DFT results

the chalcopyrite lithium gallium telluride (110) surface (against: water) was studied in band alignment in G0W0 (on r2SCAN's bands) (remark: about 0.3 eV less on a face of like energy), where its IP (G0W0) equals 6.51 eV, its E_vac − E_CBM (G_0W_0) equals 3.56 eV and its hole driving force for water oxidation (G0W0, pH 7) equals 1.26 eV.
Within band alignment in G0W0 (on r2SCAN's bands), the Mo2W8V2O35 (001) surface (No. 2) is found to have an IP (G0W0) of 9.28 eV and an E_vac − E_CBM (G0W0, most stable face) of 6.81 eV.
Within band alignment in G0W0 (on r2SCAN's bands), the CaHg2Cd2O5HF (001) surface (No. 12) is found to have an IP (G0W0) of 7.81 eV and an E_vac − E_CBM (G0W0, most stable face) of 5.04 eV.
Within band alignment in G0W0 (on r2SCAN's bands), the (310) face of sodium tetrachloromercurate (Na2HgCl4) (No. 227) (remark: about 0.6 eV less on a face of like energy) is found to have an IP (G0W0) of 9.35 eV and an E_vac − E_CBM (G0W0, most stable face) of 3.93 eV.
the Mg6Sr2BaN6 (2-1-11) surface (No. 162) was studied in band alignment in G0W0 (on r2SCAN's bands), where its IP (G0W0) equals 3.71 eV and its E_vac − E_CBM (G0W0, most stable face) equals 0.67 eV.
Within band alignment in G0W0 (on r2SCAN's bands), the SnGe4O25As6 (11-20) surface (No. 148) is found to have an IP (G0W0) of 11.32 eV and an E_vac − E_CBM (G0W0, most stable face) of 5.29 eV.
the V5Nb3O20 (100) surface (No. 75) was studied in band alignment in G0W0 (on r2SCAN's bands) (remark: from the mean of two faces 0.4 eV apart; a learned potential puts a cut that couldn't be used 0.43 J/m² lower), where its IP (G0W0) equals 9.09 eV and its E_vac − E_CBM (G0W0, most stable face) equals 6.07 eV.
Within band alignment in G0W0 (on r2SCAN's bands), the (0001) face of aluminum phosphide (AlP) (No. 164) is found to have an IP (G0W0) of 6.16 eV and an E_vac − E_CBM (G0W0, most stable face) of 4.35 eV.
Within band alignment in G0W0 (on r2SCAN's bands), the AlGa2F7 (010) surface (No. 63) is found to have an IP (G0W0) of 8.19 eV and an E_vac − E_CBM (G_0W_0) of 1.26 eV.
Within band alignment in G0W0 (on r2SCAN's bands), the (013) surface of BiScSnO6 (Pnc2) is found to have an IP (G0W0) of 8.57 eV and an E_vac − E_CBM (G0W0, most stable face) of 5.79 eV.
Within band alignment in G0W0 (on r2SCAN's bands), the TlAsO3 (0001) surface (No. 148) is found to have an IP (G0W0) of 6.02 eV and an E_vac − E_CBM (G_0W_0) of 2.04 eV.
Within band alignment in G0W0 (on r2SCAN's bands), the (100) surface of BiGa3O6F2 (Cmmm) is found to have an IP (G0W0) of 9.23 eV and an E_vac − E_CBM (G0W0, most stable face) of 6.78 eV.
Within band alignment in G0W0 (on r2SCAN's bands), the Mo3Nb2O14 (010) surface (No. 44) (remark: the crystal distorts in a learned potential) is found to have an IP (G0W0) of 9.54 eV and an E_vac − E_CBM (G0W0, most stable face) of 6.81 eV.
the TiGeO4 (010) surface (No. 65) was studied in band alignment in G0W0 (on r2SCAN's bands), where its IP (G0W0) equals 8.73 eV.
Within G0W0@r2SCAN, with the vacuum from r2SCAN, the PtSrO3 (010) surface (No. 61) is found to have an IP (G0W0) of 5.17 eV and an E_vac − E_CBM (G_0W_0) of 1.21 eV.